Relaxed structures from a DFT study of C on As's site next to interstitial H in AlAs (F-43m)

They can include metastable forms, forms that only their symmetry keeps from distorting, and reference structures, such as a clean host or a free molecule. Many lattices were held, and may come from another functional. Learned potentials proposed many of the starting structures, and made any amorphous part.

A supercell with the defect (32 Al, 31 As, 1 C and 1 H atoms), relaxed in r2SCAN:
65
Lattice="0 0 11.3573 0 11.3574 0 -11.3574 0 0" pbc="T T T"
Al -5.657 0.022 0.012
Al -8.516 2.827 0.048
Al -5.642 5.678 0.001
Al -2.854 8.519 0.045
Al -2.685 2.986 0.288
H -0.944 4.707 0.972
As -4.241 1.438 1.439
As -10.021 1.49 1.449
As -7.076 4.255 1.424
As -9.9 7.132 1.447
As -7.079 9.957 1.44
As -1.423 9.959 1.42
As -4.186 7.015 1.455
C -1.608 4.065 1.613
Al -0.284 2.984 2.694
Al -2.685 5.39 2.693
Al -8.564 0.028 2.831
Al -5.649 8.47 2.832
Al -0.042 8.519 2.847
Al -5.684 2.812 2.867
Al -8.516 5.631 2.851
Al -2.865 11.349 2.863
As -1.445 1.437 4.242
As -10.021 4.23 4.188
As -4.241 4.24 4.24
As -1.448 7.018 4.185
As -7.127 1.407 4.272
As -7.105 7.082 4.251
As -9.958 9.934 4.251
As -4.273 9.912 4.271
Al -11.356 5.681 5.646
Al -2.831 8.472 5.647
Al -0.013 0.022 5.657
Al -8.564 2.848 5.651
Al -2.865 2.815 5.687
Al -5.657 5.666 5.656
Al -8.518 8.52 5.664
Al -5.69 11.347 5.689
As -9.958 1.428 7.102
As -4.273 1.408 7.125
As -7.079 4.239 7.079
As -1.423 4.259 7.077
As -9.939 7.098 7.082
As -4.252 7.083 7.1
As -7.108 9.93 7.106
As -1.443 9.959 7.077
Al -8.518 0.015 8.516
Al -0.042 2.832 8.518
Al -2.855 5.633 8.517
Al -8.476 5.691 8.479
Al -5.664 8.52 8.516
Al -11.346 8.559 8.477
Al -2.831 0.032 8.564
Al -5.649 2.847 8.566
As -9.9 4.232 9.904
As -7.08 7.097 9.939
As -1.456 7.14 9.896
As -9.939 9.954 9.938
As -7.105 1.428 9.955
As -1.448 1.494 10.018
As -4.186 4.223 10.021
As -4.252 9.936 9.953
Al -11.088 5.959 11.077
Al -8.476 8.557 11.345
Al -11.356 0.033 11.355

A supercell with the defect (32 Al, 31 As, 1 C and 1 H atoms), relaxed in HSE06:
65
Lattice="0 0 11.3573 0 11.3574 0 -11.3574 0 0" pbc="T T T"
Al -5.657 0.022 0.011
Al -5.64 5.678 0.001
Al -2.855 8.52 0.049
Al -8.516 2.827 0.051
Al -2.684 2.985 0.297
H -0.945 4.7 0.979
As -4.243 1.437 1.44
As -7.075 4.256 1.423
As -9.896 7.136 1.447
As -7.078 9.958 1.441
As -1.423 9.96 1.42
As -10.024 1.491 1.451
As -4.184 7.012 1.459
C -1.609 4.064 1.615
Al -0.292 2.984 2.695
Al -2.684 5.382 2.694
Al -8.566 0.028 2.83
Al -5.649 8.468 2.832
Al -0.044 8.518 2.847
Al -5.685 2.811 2.868
Al -8.517 5.628 2.851
Al -2.866 11.348 2.865
As -1.446 1.435 4.244
As -10.024 4.228 4.187
As -4.243 4.239 4.242
As -1.45 7.015 4.183
As -7.13 1.406 4.272
As -7.107 7.081 4.25
As -9.959 9.933 4.251
As -4.274 9.91 4.272
Al -11.355 5.682 5.645
Al -2.831 8.47 5.647
Al -0.013 0.022 5.657
Al -8.566 2.849 5.651
Al -2.866 2.814 5.688
Al -5.658 5.667 5.656
Al -8.518 8.52 5.664
Al -5.69 11.347 5.689
As -9.959 1.428 7.103
As -4.274 1.407 7.126
As -7.078 4.238 7.078
As -1.423 4.259 7.076
As -9.939 7.098 7.083
As -4.253 7.082 7.101
As -7.108 9.931 7.105
As -1.445 9.961 7.075
Al -8.518 0.015 8.516
Al -0.044 2.831 8.518
Al -2.855 5.63 8.516
Al -8.473 5.691 8.476
Al -5.664 8.52 8.516
Al -11.346 8.563 8.473
Al -2.831 0.032 8.566
Al -5.649 2.847 8.568
As -9.896 4.232 9.9
As -7.079 7.097 9.939
As -1.46 7.147 9.889
As -9.939 9.953 9.938
As -7.107 1.428 9.955
As -1.45 1.496 10.021
As -4.184 4.22 10.024
As -4.252 9.935 9.953
Al -11.066 5.985 11.051
Al -8.473 8.56 11.345
Al -11.355 0.033 11.354

A supercell with the defect (32 Al, 31 As, 1 C and 1 H atoms), relaxed in PBEsol:
65
Lattice="0 0 11.3573 0 11.3574 0 -11.3574 0 0" pbc="T T T"
Al -5.657 0.024 0.01
Al -5.638 5.678 0
Al -8.516 2.826 0.056
Al -2.859 8.521 0.052
Al -2.676 2.99 0.296
H -0.922 4.713 0.965
As -4.239 1.441 1.435
As -7.07 4.254 1.424
As -7.075 9.958 1.442
As -1.423 9.963 1.419
As -10.027 1.492 1.457
As -4.182 7.008 1.465
As -9.895 7.134 1.452
C -1.598 4.072 1.607
Al -0.289 2.988 2.692
Al -2.677 5.383 2.689
Al -8.565 0.026 2.829
Al -5.65 8.466 2.832
Al -0.046 8.518 2.847
Al -5.683 2.809 2.869
Al -8.517 5.623 2.853
Al -2.867 11.348 2.864
As -1.445 1.439 4.24
As -10.027 4.223 4.188
As -4.239 4.243 4.238
As -1.454 7.014 4.18
As -7.13 1.405 4.273
As -7.11 7.081 4.251
As -9.96 9.932 4.251
As -4.276 9.91 4.272
Al -11.355 5.684 5.644
Al -2.83 8.469 5.646
Al -0.013 0.024 5.655
Al -8.566 2.849 5.653
Al -2.867 2.814 5.688
Al -5.657 5.668 5.654
Al -8.521 8.519 5.665
Al -5.691 11.346 5.69
As -9.96 1.428 7.104
As -4.276 1.406 7.126
As -7.076 4.237 7.078
As -1.423 4.26 7.073
As -9.941 7.097 7.085
As -4.254 7.083 7.1
As -7.11 9.929 7.107
As -1.446 9.963 7.073
Al -8.52 0.013 8.517
Al -0.046 2.832 8.518
Al -2.859 5.627 8.515
Al -8.475 5.69 8.479
Al -5.665 8.519 8.516
Al -11.35 8.561 8.475
Al -2.83 0.032 8.567
Al -5.65 2.847 8.57
As -9.895 4.226 9.902
As -7.079 7.095 9.941
As -1.472 7.149 9.887
As -9.941 9.951 9.939
As -7.11 1.428 9.956
As -1.454 1.499 10.022
As -4.182 4.214 10.028
As -4.253 9.935 9.953
Al -11.074 5.982 11.054
Al -8.475 8.557 11.346
Al -11.355 0.035 11.353

A supercell with the defect (32 Al, 31 As, 1 C and 1 H atoms), relaxed in RPBE:
65
Lattice="0 0 11.3573 0 11.3574 0 -11.3574 0 0" pbc="T T T"
Al -5.656 0.024 0.01
Al -5.638 5.679 0
Al -8.516 2.825 0.055
Al -2.86 8.522 0.053
Al -2.675 2.993 0.291
H -0.922 4.721 0.958
As -4.237 1.442 1.433
As -7.071 4.255 1.424
As -7.076 9.957 1.441
As -1.422 9.964 1.419
As -10.025 1.492 1.458
As -4.183 7.01 1.465
As -9.898 7.132 1.455
C -1.591 4.08 1.598
Al -0.286 2.991 2.688
Al -2.675 5.388 2.686
Al -8.564 0.026 2.83
Al -5.651 8.467 2.832
Al -0.047 8.519 2.848
Al -5.682 2.81 2.869
Al -8.516 5.624 2.854
Al -2.866 11.35 2.864
As -1.442 1.44 4.239
As -10.025 4.221 4.187
As -4.237 4.246 4.236
As -1.455 7.015 4.181
As -7.128 1.405 4.274
As -7.11 7.081 4.252
As -9.959 9.932 4.251
As -4.274 9.91 4.272
Al -11.354 5.683 5.643
Al -2.83 8.47 5.647
Al -0.012 0.024 5.655
Al -8.565 2.849 5.653
Al -2.867 2.815 5.687
Al -5.657 5.669 5.654
Al -8.521 8.519 5.667
Al -5.69 11.346 5.69
As -9.959 1.427 7.104
As -4.274 1.407 7.126
As -7.076 4.237 7.079
As -1.422 4.26 7.073
As -9.942 7.095 7.086
As -4.254 7.083 7.101
As -7.11 9.929 7.107
As -1.445 9.961 7.075
Al -8.521 0.012 8.518
Al -0.047 2.831 8.517
Al -2.86 5.626 8.514
Al -8.478 5.687 8.482
Al -5.666 8.518 8.517
Al -11.352 8.558 8.479
Al -2.829 0.031 8.566
Al -5.651 2.846 8.569
As -9.898 4.224 9.904
As -7.081 7.094 9.942
As -1.473 7.145 9.891
As -9.942 9.95 9.941
As -7.11 1.427 9.955
As -1.455 1.498 10.021
As -4.183 4.214 10.026
As -4.253 9.935 9.953
Al -11.08 5.974 11.061
Al -8.478 8.555 11.349
Al -11.354 0.036 11.353
